Compound; Case; Theory; Remark; Result
gas-phase reaction Ru(C6H6)(chd) → Ru(C6H6) + chd; chd: 1,3-cyclohexadiene; ωB97M-V//PBE0-D3(BJ); "not checked against measurements; unsure, as CCSD(T) disagrees"; ΔH_rxn at 298 K 329.9 kJ mol⁻¹
gas-phase reaction Pt(MeCp)(CH3)3 → Pt(MeCp)(CH3) + C2H6; -; r2SCAN+rVV10//PBE0-D3(BJ); "not checked against measurements; a ground state's spin is unsure"; ΔH_rxn at 298 K 100.7 kJ mol⁻¹
the gas-phase silylation Sc(MeCp)3 + SiH4 → Sc(MeCp)2(SiH3) + MeCpH; MeCpH: 1-methylcyclopentadiene; PW6B95-D3(BJ)//ωB97X-D3(BJ); not checked against measurements; heat of reaction ΔH at 298 K 105.5 kJ mol⁻¹
gas-phase ligand exchange Ni(acac)2 + AlCl3 → Ni(acac)Cl + Al(acac)Cl2; acac: acetylacetonate; ωB97M-V//ωB97X-D3(BJ); "not checked against measurements; a ground state's spin is unsure"; "heat of reaction ΔH at 298 K -108.7 kJ mol⁻¹; reaction Gibbs free energy (T = 100 °C, p = 1 bar) -110.9 kJ mol⁻¹; reaction Gibbs free energy (T = 200 °C, p = 1 bar) -111.3 kJ mol⁻¹; reaction Gibbs free energy (T = 300 °C, p = 1 bar) -111.7 kJ mol⁻¹; reaction Gibbs free energy (T = 400 °C, p = 1 bar) -112.1 kJ mol⁻¹"